formula, space group, method, lowest ω_opt(Γ) (< 0 if imaginary) [cm⁻¹], average high-frequency dielectric constant, static refractive index n(0) averaged over directions, optical anisotropy Δn (ne − no)
rhombohedral CsRbSrS2O8, R3m, DFT (r2SCAN), -49.90, 2.530, 1.591, -0.015